Simulation summary

Calculations on cuspidine-type Ga<sub>2</sub>La<sub>4</sub>O<sub>9</sub> with r2SCAN+rVV10 yield a density ρ of 5.74 g/cm3, a decomposition energy (negative if stable) of 17 meV per atom and a cohesive energy of 6.50 eV/atom.

As measured, Cu2Se4SiZn (Pmn21) has a density of 5.25 g/cm³. Calculations on Cu<sub>2</sub>Se<sub>4</sub>SiZn (space group #31) with r2SCAN+rVV10 yield a density ρ of 5.34 g/cm3, a decomposition energy (negative if stable) of 2 meV per atom and a cohesive energy of 3.66 eV/atom.